When cubic TiRuTe in F-43m, cubic (lattice parameters set to TiFeTe values) is calculated with PBEsol, the computed bandgap is 0.76 eV. We ran PBEsol on rhombohedral In6AlAs6Sb in R3m, rhombohedral and found that its computed bandgap is 0.00 eV. When Sr2NbO4 in I4/mmm (-1% uniaxial strain along [110]) is calculated with HSE06, the computed bandgap is 0.00 eV. When TiPdGe in F-43m (+0.75% biaxial strain in the (110) plane) is calculated with revPBE0, the computed bandgap is 1.57 eV. When trigonal LiLaSTe in P3m1, trigonal is calculated with HSE06, the computed bandgap is 2.90 eV. We ran PBEsol+DMFT on Fe3GaSb2 in P6/mmm and found that its computed bandgap is 0.00 eV. We ran r²SCAN+rVV10+SOC on orthorhombic Cs2HgClBr3 in Immm, orthorhombic (biaxial ε∥ = -1%, (100) plane) and found that its computed bandgap is 1.45 eV. When monoclinic Li2BiSbSe4 in P2/m, monoclinic is calculated with HISS+SOC, the computed bandgap is 1.01 eV.